Simulation summary

r2SCAN+rVV10 run on WSnO4 (P213) (remark: doubtful: it includes the strain energy of another functional's geometry) finished: heat of formation = -2.01 eV atom⁻¹ [observed: WSnO4 (phase not stated): formation enthalpy = -1163 kJ/mol (298 K)]
r2SCAN run on CaTlO6I (No. 149) finished: isotropic shear modulus μ (Hill approximation) = 40.57 GPa, aggregate Young's modulus Y (VRH) = 106.3 GPa, elastic constant C11 = 198.8 GPa, elastic constant C12 = 114.9 GPa, elastic constant C13 = 50.13 GPa